- monoclinic InAl₂As₃ in Cc, monoclinic: r2SCAN + SOC intrinsic conductivity per unit relaxation time (σ/τ) at T = 900 K 0.00023 ×10¹⁸ per Ω m s
- rhombohedral Al₃O₃N in R3̄m, rhombohedral, at 300 K: r²SCAN cubic anharmonic force as a percentage of the harmonic force at classical thermal displacements 12, four-phonon scattering as a percentage of all scattering of heat-carrying phonons 3, percentage of κ_lat carried by phonon coherences 2
- rhombohedral RbYS₂ in R3̄m, rhombohedral: HSE06 electronic part of the relative permittivity (εel) 4.31, refractive index 2.08, birefringence magnitude 0.180, below-bandgap Fresnel reflectance 0.122, αel 13.5 Å³ per formula unit
- orthorhombic MgB₄ (magnesium tetraboride) in Pnma, orthorhombic: r2SCAN + SOC (remark: The undoped crystal's own electrons and holes change the coefficient by 10 μV/K or more up to 10¹⁸ per cm³ at 600 K and up to 10¹⁹ at 900 K, and the second set's often at heavier doping and lower temperature too. Those values hang on the gap, and on giving electrons and holes the same relaxation time. r2SCAN usually makes a gap too narrow. HSE06 gives these bands a gap of 0.67 eV) intrinsic Scc(300 K) -120 μV/K, intrinsic Scc(600 K) -76 μV/K, intrinsic Scc(900 K) -54 μV/K
- orthorhombic NaY(BH₄)₄ (sodium yttrium borohydride) in Cmcm, orthorhombic, conduction-band electrons: r2SCAN + SOC thermoelectric power at 600 K and a carrier density of 1e+18 cm⁻³ -644 μV/K, thermoelectric power at 600 K and a carrier density of 1e+19 cm⁻³ -446 μV/K, thermoelectric power at 600 K and a carrier density of 1e+20 cm⁻³ -251 μV/K, thermoelectric power at 600 K and a carrier density of 1e+21 cm⁻³ -87 μV/K
- orthorhombic P₂S₃ (diphosphorus trisulfide) in Pmn2₁, orthorhombic, at 300 K: r2SCAN+rVV10 κL,a 7.5 W m-1 K-1, b-direction phonon thermal conductivity kph 0.98 W m-1 K-1, κL,c 4.0 W m-1 K-1
- zircon-type tantalum borate, at 300 K: r²SCAN lattice thermal conductivity κL 46 W m-1 K-1, lattice thermal conductivity without isotope scattering 46 W m-1 K-1, κL at 100 nm grain size 18 W m-1 K-1, lattice thermal diffusivity 16 mm²/s, constant-volume volumetric heat capacity ρc_v 2.79 MJ/(m³ K), specific-heat-weighted anharmonic phonon linewidth in percent of frequency 0.65
- α-PbO2-type zinc fluoride: r²SCAN maximum phonon frequency 512 cm-1, DOS-weighted average phonon frequency ωav 258 cm-1, Debye temperature from the mean phonon frequency 495 K, largest phonon band gap 0 cm-1, zero-point energy correction 48.0 meV atom⁻¹, mass-specific isochoric heat capacity at 298 K 0.626 J g⁻¹ K⁻¹ [expt.: ZnF2 (P42/mnm): Debye temperature 280 K (effective value from Lamb-Mössbauer factor, 67Zn Mössbauer recoil-free fraction)]